crystal	case	theory	remark	intensity-weighted band centre (harmonic) [cm⁻¹]
alpha-cristobalite SiO₂ (101) surface carrying 4.9 × 10¹⁴ single silanols/cm²	band of the bend of OH bonded to Si (mixed with the Si-O stretch of OH bonded to Si; motion of the slab's own bonds; 2 modes per cell) at the reacting site before the step O-H* + HfBr4 → O-HfBr3* + HBr, lateral cell size 1.6 nm²	rev-vdW-DF2	such values missed their lab check in r2SCAN+rVV10	977